First-principles data

We ran r2SCAN+D4 on a Zr<sub>4</sub>BiTe<sub>3</sub>(001) slab (space group Pmmn) and found that its work function is 3.84 eV. When a η-Ti<sub>3</sub>N<sub>2</sub>(0001) slab is calculated with r²SCAN, the work function is 4.80 eV. When a CoMnP(101) slab (space group Pnma) is calculated with r²SCAN, the work function is 4.15 eV. When the (10-14) InSm2Te surface (space group R-3m, #166) is calculated with r2SCAN+rVV10, the work function is 3.75 eV. When an InCuPt<sub>2</sub>(101) slab (space group P4/mmm) is calculated with r²SCAN, the work function is 4.65 eV. We ran r²SCAN on a Ga<sub>2</sub>Y<sub>4</sub>O(103) slab (space group I4/mmm) and found that its work function is 2.61 eV. When a ZrHf<sub>2</sub>N(100) slab (space group Cmmm) is calculated with r²SCAN, the work function is 4.09 eV. We ran r²SCAN on the (100) surface of Fe7Si4O16 (space group P21/c) and found that its work function is 5.90 eV. When a CoTiLiGe(110) slab (space group F-43m) (nonmagnetic calculation) is calculated with r²SCAN, the work function is 3.19 eV. We ran r²SCAN on an InHo<sub>2</sub>Se(110) slab (space group P4/nmm) and found that its work function is 3.54 eV. We ran r2SCAN+rVV10 on a NbYSi(001) slab (space group P4/nmm) and found that its work function is 2.50 eV. When a GaCo<sub>2</sub>Fe<sub>8</sub>(101) slab (space group C2/m) is calculated with r²SCAN, the work function is 3.89 eV. When an Al<sub>3</sub>Pd<sub>4</sub>La<sub>2</sub>(041) slab (space group Cmce) is calculated with GGA-PBEsol, the work function is 3.53 eV. When a TiYGe(001) slab (space group I4/mmm) is calculated with r2SCAN+rVV10, the work function is 2.97 eV. When the (201) surface of Sc4Se2S3 (space group C2/m) is calculated with r²SCAN, the work function is 3.74 eV. We ran r²SCAN on the (100) surface of LiY4Zn3 (space group I4/mmm) and found that its work function is 3.52 eV. When an IrCo(101) slab (space group I4<sub>1</sub>/amd) is calculated with r²SCAN, the work function is 4.50 eV. When a HfTe(001) slab (space group P4/nmm) is calculated with r2SCAN+rVV10, the work function is 3.50 eV. When a BiSn<sub>2</sub>Ga(11-20) slab (space group R3m) is calculated with r2SCAN+rVV10, the work function is 4.34 eV. When an AuY<sub>2</sub>Ge(110) slab (space group Amm2) is calculated with r²SCAN, the work function is 3.48 eV. When an In<sub>2</sub>Pd<sub>2</sub>Sc(01-11) slab (space group P-3m1) is calculated with r²SCAN, the work function is 4.11 eV. We ran r²SCAN on a Rh<sub>3</sub>Ni(30-31) slab (space group P6<sub>3</sub>/mmc) and found that its work function is 4.90 eV. When the (20-1) surface of MgNiSi2 (space group P21/m) (no spin) is calculated with r²SCAN, the work function is 4.24 eV. We ran r2SCAN+rVV10 on an Au<sub>3</sub>BaLi<sub>2</sub>(20-21) slab (space group P6/mmm) and found that its work function is 2.67 eV. We ran r²SCAN on the (011) surface of NaPt2Ga4 (space group Pnma) and found that its work function is 3.72 eV. We ran r²SCAN on a MoTiGe(001) slab (space group Pnma) and found that its work function is 4.47 eV. We ran r2SCAN+rVV10 on a GaNiY(210) slab (space group Pnma) (nonmagnetic calculation) and found that its work function is 3.52 eV. When a NbCaO<sub>3</sub>(001) slab (space group Pnma) is calculated with GGA-PBEsol, the work function is 3.08 eV. When a Zr<sub>2</sub>ScSi<sub>2</sub>(210) slab (space group P4/mbm) is calculated with r²SCAN, the work function is 3.17 eV. When a ZrSc<sub>5</sub>N<sub>4</sub>(100) slab (space group C2/m) is calculated with r²SCAN, the work function is 2.63 eV. We ran r2SCAN+rVV10 on a RhFeNb<sub>6</sub>(211) slab (space group Pm-3) and found that its work function is 4.04 eV. When a ZnRu<sub>4</sub>Nb<sub>3</sub>(312) slab (space group P4/mmm) is calculated with r²SCAN, the work function is 3.94 eV.